Simulation summary

Formula, Case, Theory, Remark, Result
SiO2-covered Si(001), Si atom (bonded to 1 O at 1.69 Å and 3 Si at 2.35 to 2.36 Å; 1.7 Å from the defect's centre; 0.7 Å into the Si from the interface) at a regular Si-Si bond with added F (charge -1; 0.3 Å into the amorphous SiO2 from the interface) in a stack, PBEsol ΔSCF on HSE06 geometries, atoms' shifts narrowly missed their lab check; one small model of the interface; the passivant doesn't stay bonded at the defect; the frozen core made Si's shifts 12% too large in test molecules, silicon 2p core-electron binding energy relative to its average inside the Si with the defect absent 0.54 eV; initial-state contribution to the Si 2p core-level shift relative to the mean line position inside the defect-free Si 0.12 eV; final-state contribution to the Si 2p core-level shift relative to the mean line inside defect-free Si 0.42 eV
Si4O5N2-covered Si(001), Si atom (bonded to 2 O at 1.62 to 1.66 Å and 1 N at 1.73 Å; 1.4 Å from the defect's centre; 4.9 Å into the amorphous Si4O5N2 from the other interface) at an O vacancy (charge 0; 4.7 Å into the amorphous Si4O5N2 from the interface) in a stack, HSE06 ΔSCF, atoms' shifts narrowly missed their lab check; one small model of the interface; the frozen core made Si's shifts 12% too large in test molecules; includes this model's interface dipole, silicon 2p core-electron binding energy relative to its average inside the Si with the defect absent 3.27 eV
nitrided SiO2 on 4H-SiC(11-20), Si atom (bonded to 4 O at 1.60 to 1.64 Å; 5.2 Å from the defect's centre; 3.5 Å into the amorphous SiO2 from the interface) at interstitial H (charge +1; at the interface) in a stack, PBEsol ΔSCF on HSE06 geometries, atoms' shifts narrowly missed their lab check; one small model of the interface; the frozen core made Si's shifts 12% too large in test molecules, "ΔBE (Si 2p, same atom, with defect minus without) 0.32 eV; initial-state component of the Si 2p CLS vs. the same atom in the defect-free cell 0.32 eV; final-state contribution to the Si 2p core-level shift relative to the same atom without the defect 0.00 eV"
SiO2-capped Si0.75Ge0.25(001) pseudomorphically strained to silicon, Si atom (bonded to 2 Si at 2.34 to 2.36 Å and 1 Ge at 2.49 Å; 2.1 Å from the defect's centre; 7.8 Å into the Si0.75Ge0.25 from the interface) at a Si vacancy (charge -1; spin moment 1 μB; 8.9 Å into the Si0.75Ge0.25 from the interface) in a stack, r²SCAN ΔSCF on HSE06 geometries, atoms' shifts narrowly missed their lab check; one small model of the interface; the alloy is an ordered stand-in; the mean of any spin-split line; the frozen core made Si's shifts 12% too large in test molecules, "ΔBE (Si 2p, same atom, with defect minus without) -0.62 eV"
Si3N4 capped with SiO2, Si atom (bonded to 3 N at 1.82 to 1.93 Å; 5.5 Å from the defect's centre; 2.1 Å into the amorphous Si3N4 from the interface) at a Si dangling bond (backed by three N) with Al in place of the Si (charge -3; spin moment 1 μB; 2.1 Å into the amorphous Si3N4 from the interface) in a stack, PBEsol ΔSCF on HSE06 geometries, atoms' shifts narrowly missed their lab check; one small model of the interface; the mean of any spin-split line; the frozen core made Si's shifts 12% too large in test molecules, "ΔBE (Si 2p, same atom, with defect minus without) -3.67 eV"
4H-carborundum, "complex formed by an Al-on-Si substitution and interstitial C, 4H polytype, charge +3, on the Si site with 4 C at 1.88 to 1.89 Å, atom: Si with 3 C at 1.81 to 1.86 Å, 2.7 Å from the defect", HSE06 ΔSCF on r²SCAN geometries, such values missed their lab check; the frozen core may make Si's shifts 10 to 20% too large, ΔEB(Si 2p) relative to the same site in the perfect lattice 2.14 eV; Si 2p core-level binding energy shift relative to the average over Si sites in the perfect crystal 2.16 eV
pseudomorphic Si0.5Ge0.5 on Si(001), Si atom (bonded to 3 Si at 2.34 to 2.35 Å and 1 Ge at 2.38 Å; 4.6 Å from the defect's centre; 7.7 Å into the Si0.5Ge0.5 from the other interface) at interstitial H (charge -1; 7.9 Å into the Si0.5Ge0.5 from the interface) in a stack, PBEsol ΔSCF on HSE06 geometries, atoms' shifts narrowly missed their lab check; one small model of the interface; the frozen core made Si's shifts 12% too large in test molecules, "Si 2p XPS chemical shift relative to the average binding energy inside defect-free Si0.5Ge0.5 -0.24 eV; initial-state component of the Si 2p binding-energy shift, referenced to the average peak position inside the pristine Si0.5Ge0.5 -0.26 eV; Si 2p CLS, final-state term (zero at the mean line inside defect-free Si0.5Ge0.5) 0.02 eV"
Hf0.5Zr0.5O2/SiO2 bilayer on (001) silicon, Si atom (bonded to 3 O at 1.62 to 1.66 Å and 1 Si at 2.49 Å; 1.5 Å from the defect's centre; 0.5 Å into the amorphous SiO2 from the SiO2/Hf0.5Zr0.5O2 interface nearest the channel's lower face) at an O vacancy (charge 0; 1.7 Å into the amorphous SiO2 from the SiO2/Hf0.5Zr0.5O2 interface nearest the channel's lower face) in a stack, r²SCAN ΔSCF on HSE06 geometries, atoms' shifts narrowly missed their lab check; one small model of the interface; a final state kept from drawing electrons into an empty level; the frozen core made Si's shifts 12% too large in test molecules, "ΔBE (Si 2p, same atom, with defect minus without) -0.82 eV"